DFT results

## VRuAg<sub>2</sub> [#129]
DFT (PBEsol) results
remark: without LO-TO splitting
highest-frequency Γ mode without LO–TO splitting: 337 cm⁻¹